{"formula": "wurtzite-structure AlN with 8.33% of its cation sites occupied by La", "case": "(0001) epitaxial film, -1% biaxial strain, alloy modeled by one Al44La4N48 SQS", "xc": "DFT-PBEsol", "remark": "not checked against measurements", "piezoelectrically stiffened longitudinal sound velocity along the c axis [km s⁻¹]": 9.61}
{"formula": "pristine Co(0001)", "case": "surface Co atom (bonded to 9 Co, and to N of the adsorbate; level with the adsorbate-free surface's top heavy atom) beside intact adsorbed pyrrole, adsorbed at a surface density of 1.19 × 10¹⁴ per cm²", "xc": "r2SCAN+rVV10", "shortest Co-Co bond distance [angstrom]": 2.41, "largest bond length d(Co–Co) [angstrom]": 2.55, "length of the Co-N bond to the adsorbed species [angstrom]": 2.02}
{"formula": "reaction Rh(cod)(Cp)* → Rh(cyclo[CCHCHCHCH])(cod)* + H* on Rh(111) precovered with 5.1 O per nm²", "case": "1.57 nm² cell, cod: 1,5-cyclooctadiene", "xc": "RPBE//rev-vdW-DF2", "remark": "the barrier may be too high, as the path starts above the reactants' lowest state; any barrier to entering the layer is left out", "transition-state energy relative to the gas-phase reactant [eV]": 1.08}
{"formula": "gas-phase ion-pair formation e⁻ + AlMe2(OEt) → AlMe(OEt)⁺ + CH3⁻ + e⁻", "xc": "ωB97M-V//ωB97X-D3(BJ)", "remark": "not checked against measurements", "thermochemical threshold at 0 K [eV]": 9.76}
{"formula": "methylated amorphous SiO2 (a model of SiOCH), with 2.8 Si-CH3 and 1.4 OH per nm²", "case": "reaction O-H* + MoO2Br2 → O-MoO2Br* + HBr, 1.45 nm² cell, gas at 10 Pa", "xc": "transition-state theory on r2SCAN+rVV10", "remark": "this method missed its lab check on sticking probabilities; one patch of a glass that a learned potential made; the slab may have a lower form", "Arrhenius activation energy referenced to the adsorbed state at 250 °C [eV]": 0.73, "log10 of the first-order pre-exponential factor for reaction of the adsorbed species in s⁻¹ at 250 °C": 12.3, "log10(k/s⁻¹) from the adsorbed state at 250 °C": 5.2, "log10 of the rate constant of the reverse reaction in s⁻¹ at 250 °C": 7.3, "log10 of the fraction of impinging molecules that react at 250 °C": -6.5}
{"formula": "bare Ru(0001)", "case": "reaction Hf(NMe2)4 → Hf(NMe2)3* + NMe2* (Hf(NMe2)4 = tetrakis(dimethylamido)hafnium), 1.01 nm² cell", "xc": "RPBE//r2SCAN+rVV10", "remark": "not checked against measurements", "reaction energy before product desorption, relative to the separated reactants [eV]": 0.33}
{"formula": "diamond cubic Si", "sg": "Fd-3m", "case": "C on Si's site next to S on Si's site, charge +1, spin 1/2, about C3v symmetry, nucleus: Si with 4 Si at 2.35 to 2.36 Å, 4.01 Å from the atom with the most spin, mean of 3 alike", "xc": "hybrid DFT (HSE06)", "remark": "sensitive to the k-mesh", "spin density integrated over the atom's Voronoi cell [electrons]": -0.001, "s-orbital spin population in the atom's PAW sphere [electrons]": -0.001, "site-projected net spin of p character (PAW sphere) [electrons]": -0.001}
{"formula": "W at the coincidence interface of Mo(001) with TiN(001)", "case": "substituting on the most open Mo site, one solute atom per 0.79 nm², matched at 8:9 surface cells, rotated by 45°, TiN strained by -0.7% and -0.7%", "xc": "DFT (r2SCAN)", "remark": "not checked against measurements; an idealized interface, with no sites tried inside the TiN", "E_seg relative to a substitutional site in bulk Mo (negative if bound) [eV]": 0.24}
{"formula": "pristine surface of amorphous InGaZnO4", "case": "Cl atom (bonded to B, and to Zn of the surface) of intact adsorbed BCl3, adsorbed at a surface density of 0.86 × 10¹⁴ per cm²", "xc": "r2SCAN+rVV10", "remark": "one small patch, and a learned potential made the glass; partly dissociated, with a bond stretched by over 18%; at best metastable, as a reacted form is lower", "Cl-B bond distance [angstrom]": 1.91, "Cl–Zn bond length to the surface [angstrom]": 2.59, "z − z(top heavy atom of the adsorbate-free surface) [angstrom]": -0.9}
{"formula": "C", "sg": "Fd-3m", "case": "N at a substitutional site, charge 0, spin 1/2, about C3v symmetry, nucleus: N with 3 C at 1.47 Å, part of the defect, 2.04 Å from the atom with the most spin", "xc": "hybrid DFT (HSE06)", "isotropic hyperfine parameter A_iso of ¹⁴N [MHz]": 82.2, "b(¹⁴N) in A∥ = a + 2b [MHz]": 10.8, "CQ(¹⁴N) [MHz]": -5.75, "EFG asymmetry parameter η": 0.00, "spin density integrated over the atom's Voronoi cell [electrons]": 0.184, "s-orbital spin population in the atom's PAW sphere [electrons]": 0.027}
{"formula": "hydrogen-passivated Si0.5Ge0.5(100)-2×1 surface with a single H bonded to every dimer atom", "case": "etch step (*Si)2SiF2 + HF(g) + H2O(g) → (*Si)SiF3 + *SiH + H2O(g) (HF breaking the Si-Si back bond, with H2O as the proton's relay; once the site has reacted with 1 HF), central Si, starting bonds to F/F/Si/Si = 1.60/1.61/2.34/2.35 Å, dissociation of the 2.35 Å bond, 1.22 nm² per cell", "xc": "transition-state theory on rev-vdW-DF2//r2SCAN+rVV10", "remark": "r2SCAN+rVV10 missed its lab check on barriers; one random arrangement of the alloy", "log10(k/s⁻¹) for barrier crossing from the adsorbed state at 25 °C": -8.7, "log10(k/s⁻¹) for barrier crossing from the adsorbed state at 250 °C": -0.3, "log10(k/s⁻¹) for barrier crossing from the adsorbed state at 600 °C": 4.1}
{"formula": "aqueous conversion of [Zr(NH2O)(OH)(H2O)5]²⁺ (distorted dodecahedral, singlet, ligand bound by 1 O on N and 1 amine N) to [Zr(NH2OH)(OH)2(H2O)3]²⁺ (octahedral, singlet, ligand bound by 1 O on N, protonated at amine N)", "case": "balanced by liquid water; ligand, in any protonation state: hydroxylamine", "xc": "ωB97M-V/SMD//B3LYP-D4 with no outer waters", "remark": "not checked against measurements", "standard Gibbs free energy change at 25 °C [kJ mol⁻¹]": 7.1}
{"formula": "gaseous Ir(acac)(C2H4)", "case": "name: (acetylacetonato)(ethylene)iridium", "xc": "PBE0-D3(BJ)//ωB97X-D3(BJ)", "remark": "not checked against measurements", "ionisation energy (vertical) [eV]": 6.84, "adiabatic ionisation potential (AIP) [eV]": 6.77, "EA (vertical) [eV]": 0.51, "adiabatic electron affinity (AEA) [eV]": 1.17, "VDE of the anion [eV]": 1.77}
{"formula": "MoSi2", "sg": "I4/mmm", "case": "Ge randomly substituted for Si, c = 5.8/100 per lattice site, or 9% relative to Si sites only", "xc": "DFT-PBEsol", "calculated density [g/cm^3]": 6.61, "ΔV/V0 vs. the defect-free crystal with equal site count (uncertainty ≥ 0.5 percentage points) [%]": 1.0}
{"formula": "α-CaF2", "case": "interstitial H diffusion, path: the lowest for long-range travel, charge +1", "xc": "DFT-PBEsol", "remark": "not checked against measurements", "lowest eigenvalue of the saddle-point elastic dipole tensor relative to the orientation-averaged ground state (positive for lattice expansion) [eV]": -1.1, "middle principal value of the elastic dipole difference between the transition state and the orientational average of the ground state, positive for expansion [eV]": -0.5, "largest principal value of the saddle-point elastic dipole tensor relative to the orientationally averaged ground-state dipole tensor (positive for lattice expansion) [eV]": 3.0}
{"formula": "the gas-phase reaction cyclo[CH(CH(CH3)2)CH2CH2CH(CH3)CH2CH2] → cyclo[CH(CH3)CH2CH2CHCH2CH2] + CH3CHCH3", "xc": "r2SCAN+rVV10//PBE0-D3(BJ)", "remark": "not checked against measurements", "heat of reaction, ΔH, at 298 K [kJ mol⁻¹]": 302.1}